Calculations on zinc-blende GaSb (external pressure of 3 GPa) with r2SCAN+D3(BJ) yield a volume per atom of 27.1 A^3/atom. Calculations on CoIrNb [P6_3/mmc, hexagonal] (external pressure of 8 GPa) with r2SCAN yield a volume per atom of 13.5 A^3/atom. Calculations on MoVSiGe3 [Cm, monoclinic] with HSE12 yield a volume per atom of 14.0 A^3/atom. With PBEsol, we obtain for CaZnF5 [C2/c] a volume per atom of 14.2 A^3/atom. With rVV10, we obtain for Ga3BP4 [R3m, rhombohedral] (uniaxial [0001] strain of +2%) a volume per atom of 19.0 A^3/atom. Calculations on AcCsSeTe [R3m, rhombohedral] (uniaxial [0001] strain of -0.8%) with PBEsol yield a volume per atom of 40.5 A^3/atom. Calculations on VTaZn3O8 [Cmc2_1, orthorhombic] with r2SCAN+D3(BJ)-ATM yield a volume per atom of 11.5 A^3/atom. Calculations on VW2Nb2C5 [P3m1, trigonal] with rSCAN yield a volume per atom of 10.6 A^3/atom. Calculations on Cu2RhW [P4/mmm, tetragonal] with SCAN yield a volume per atom of 13.0 A^3/atom. With LAK, we obtain for Zn3Ni2Sr [P6/mmm, hexagonal] a volume per atom of 17.3 A^3/atom. With PBEsol, we obtain for Al4GaInN3P3 [Cm, monoclinic] a volume per atom of 15.7 A^3/atom. With HSE06, we obtain for GaAuYMg [F-43m, cubic] a volume per atom of 20.5 A^3/atom.